gas-phase reaction SbH2(OEt) → SbH2 + OEt by a collision-limit estimate on CCSD(T)//PBE0-D3(BJ) (remark: not checked against measurements) → upper bound on log10(k∞/s⁻¹) at 200 °C -11.2, upper bound on log10(k∞/s⁻¹) at 300 °C -5.9, upper bound on log10(k∞/s⁻¹) at 400 °C -2.2